First-principles data

PBEsol run on B at the Σ9 (221)[1-10] symmetric tilt grain boundary in bcc W, one solute atom per 0.90 nm² (remark: the same calculation in r2SCAN missed its lab check) finished: segregation energy from an interstitial site in bulk W (negative if bound) (most stable site) = -3.55 eV